DFT results

Compound  Symmetry  Case  Method  Remark  Near-Fermi-level density of states (DOS, window half-width ≈ 0.4 eV) [states/eV per atom]
Cu7Sn  Fm-3m  -  HSE06  doubtful  0.229
SrYZn2Ga2  C2/m  Ta substituting for Sr, 1 in 4  r2SCAN  -  0.315
gamma-brass Cu9Al4  -  neutral V_Al center (11-fold site), 52-atom cell  r2SCAN  -  0.229
Hf2CrSi2  P4/mbm  Ti_Cr center, 1 in 6  HSE06  -  0.316